Within Stillinger-Weber (force field), trigonal Cd$_2$HgS$_2$Se in P3m1, trigonal (+0.8% equibiaxial strain in (0001)) is found to have a volume per atom of 26.1 A^3/atom.
orthorhombic Si$_7$C$_6$Ge in Imm2, orthorhombic (ε_[001] = -0.8%, uniaxial) was studied in GGA-PBE, where its lattice parameter a equals 3.103 Å, its unit-cell parameter b equals 23.18 Å, its cell parameter along the c axis equals 4.488 Å, its ρ$_{calc}$ equals 3.512 g/cc, its mean nearest-neighbour distance equals 1.931 Å and its shortest C nearest-neighbour distance equals 1.875 Å.